{"compound": "clean RuAl(110) surface", "system": "ordered monolayer of the phosphonic acid C12H24F3O3P (R-PO(OH)2 → RPO3H* + ½ H2, R = 12,12,12-trifluorododecyl), 3.19 molecules/nm², 2 per cell", "method": "rev-vdW-DF2", "remark": "this kind of calculation missed its lab check; r2SCAN+rVV10's magnetism here may be an artefact; such changes were mostly too negative", "work function shift relative to the uncoated surface [eV]": -0.77}
{"compound": "clean AlN(10-10) surface", "system": "ordered monolayer of the phosphonic acid C7H9O3P (R-PO(OH)2 → RPO3H* + H*, R = benzyl, H* on a surface anion), 3.24 molecules/nm², 1 per cell", "method": "optB88-vdW on rev-vdW-DF2 geometries", "remark": "this kind of calculation missed its lab check; such changes were mostly too negative; protons moved, so the layer isn't quite the equation's product", "work function shift ΔΦ on coating (vacuum-level step, excluding band bending) [eV]": 0.95}
{"compound": "clean Ni(111)", "system": "ordered monolayer of the sulfonic acid C6H6O3S (R-SO3H → RSO3* + ½ H2, R = phenyl), 3.85 molecules/nm², 2 per cell", "method": "rev-vdW-DF2", "remark": "this kind of calculation missed its lab check; such changes were mostly too negative", "work function shift relative to the uncoated surface [eV]": -1.78}
{"compound": "clean Pt(111)", "system": "ordered monolayer of the phosphonic acid C11H25O3P (R-PO(OH)2 → RPO3H* + ½ H2, R = undecyl), 5 molecules/nm², 1 per cell", "method": "optB88-vdW on rev-vdW-DF2 geometries", "remark": "this kind of calculation missed its lab check; such changes were mostly too negative; noisy by about 0.05 eV; includes a rearrangement of the surface", "work function shift relative to the uncoated surface [eV]": -2.23}
{"compound": "bare rutile SnO2(110)", "system": "ordered monolayer of the phosphonic acid C11H25O4P (R-PO(OH)2 → RPO3H* + H*, R = 11-hydroxyundecyl, H* on a surface anion), 4.66 molecules per nm², 2 per cell", "method": "rev-vdW-DF2", "remark": "this kind of calculation missed its lab check; sensitive to the slab's thickness; such changes were mostly too negative; not every molecule is bonded to the surface; a proton has passed between the heads, so the equation gives their average form", "work function shift ΔΦ on coating (vacuum-level step, excluding band bending) [eV]": -1.02}
{"compound": "clean RuO2(110) surface", "system": "ordered monolayer of the amine C6H7N (R-NH2 → RNH2*, R = phenyl), 2.55 molecules/nm², 1 per cell", "method": "rev-vdW-DF2", "remark": "this kind of calculation missed its lab check; r2SCAN+rVV10's magnetism here may be an artefact; such changes were mostly too negative; without spin, though the layer may be magnetic", "work function shift relative to the uncoated surface [eV]": -1.45}
{"compound": "clean Ir(111)", "system": "ordered monolayer of the thiol C12H23F3S (R-SH → RS* + ½ H2, R = 12,12,12-trifluorododecyl), 3.93 molecules/nm², 1 per cell", "method": "rev-vdW-DF2", "remark": "this kind of calculation missed its lab check; such changes were mostly too negative", "work function shift relative to the uncoated surface [eV]": -0.84}
{"compound": "bare WC(0001), ending in W", "system": "ordered monolayer of the carboxylic acid C7H6O2 (R-COOH → RCOO* + ½ H2, R = phenyl), 3.42 molecules/nm², 1 per cell", "method": "BEEF-vdW on rev-vdW-DF2 geometries", "remark": "this kind of calculation missed its lab check; such changes were mostly too negative", "work function shift relative to the uncoated surface [eV]": -1.57}
{"compound": "bare GaN(10-10)", "system": "ordered monolayer of the carboxylic acid C13H23F3O2 (R-COOH → RCOO* + H*, R = 12,12,12-trifluorododecyl, H* on a surface anion), 4.06 molecules per nm², 2 per cell", "method": "rev-vdW-DF2", "remark": "this kind of calculation missed its lab check; such changes were mostly too negative", "work function shift ΔΦ on coating (vacuum-level step, excluding band bending) [eV]": 0.21}
{"compound": "bare Au(111)", "system": "ordered monolayer of the thiol C11H24OS (R-SH → RS* + ½ H2, R = 11-hydroxyundecyl), 3.92 molecules per nm², 2 per cell", "method": "rev-vdW-DF2", "remark": "this kind of calculation missed its lab check; without the metal adatoms that real thiolates bind; such changes were mostly too negative; without the herringbone reconstruction", "work function shift relative to the uncoated surface [eV]": -1.19}
{"compound": "bare tetragonal SrTiO3(001), TiO2-ended", "system": "ordered monolayer of the alcohol C12H26O (R-OH → RO* + H*, R = dodecyl, H* on a surface anion), 3.3 molecules/nm², 1 per cell", "method": "optB88-vdW on rev-vdW-DF2 geometries", "remark": "this kind of calculation missed its lab check; such changes were mostly too negative", "work function shift ΔΦ on coating (vacuum-level step, excluding band bending) [eV]": -0.64}
{"compound": "alpha-phase Al2O3 with a clean exposed (1-102) plane", "system": "ordered monolayer of the carboxylic acid C9H18O2 (R-COOH → RCOO* + H*, R = octyl, H* on a surface anion), 2.74 molecules/nm², 2 per cell", "method": "rev-vdW-DF2", "remark": "this kind of calculation missed its lab check; such changes were mostly too negative", "work function shift ΔΦ on coating (vacuum-level step, excluding band bending) [eV]": -0.99}
{"compound": "clean Pd(111)", "system": "ordered monolayer of the thiol C6H6S (R-SH → RS* + ½ H2, R = phenyl), 3.81 molecules/nm², 2 per cell", "method": "BEEF-vdW on rev-vdW-DF2 geometries", "remark": "this kind of calculation missed its lab check; r2SCAN+rVV10's magnetism here may be an artefact; such changes were mostly too negative", "work function shift relative to the uncoated surface [eV]": -1.44}
{"compound": "fully H-terminated diamond (111), i.e. one H atop each top-layer C", "system": "ordered monolayer of the alkyne C10H18 (C-H* + R-C≡CH → C-CH=CHR*, R = octyl), 4.56 molecules/nm², 1 per cell", "method": "optB88-vdW on rev-vdW-DF2 geometries", "remark": "this kind of calculation missed its lab check; such changes were mostly too negative", "work function shift ΔΦ on coating (vacuum-level step, excluding band bending) [eV]": -0.47}
{"compound": "fully OH-capped 4H-SiC(0001) surface, one OH per topmost Si", "system": "ordered monolayer of the silanetriol C6H3F5O3Si (O-H* + R-Si(OH)3 → O-Si(OH)2R* + H2O, R = pentafluorophenyl), 4.07 molecules/nm², 2 per cell", "method": "BEEF-vdW on rev-vdW-DF2 geometries", "remark": "this kind of calculation missed its lab check; on the hexagonally stacked one of this polytype's two terraces; such changes were mostly too negative; the silanes aren't cross-linked; the uncoated slab has two close forms, which differ in work function", "work function shift ΔΦ on coating (vacuum-level step, excluding band bending) [eV]": 0.56}
{"compound": "clean TiC(100) surface", "system": "ordered monolayer of the thiol C8H18S (R-SH → RS* + ½ H2, R = octyl), 4.29 molecules/nm², 2 per cell", "method": "BEEF-vdW on rev-vdW-DF2 geometries", "remark": "this kind of calculation missed its lab check; such changes were mostly too negative", "work function shift relative to the uncoated surface [eV]": -0.71}